Calculated properties

| Crystal | Space group | Functional | Computed bandgap [eV] |
|---|---|---|---|
| SnCrTlS₄ | Pm, No. 6 | HSE06 | 1.23 |
| FeTa2O6 | P42/mnm | HSE06 | 2.49 |
| platinum sesquisulfide | Cmmm, No. 65 | HSE06 | 0.00 |
| Ga4GeSb2Te | I-42m | HSE06 | 0.91 |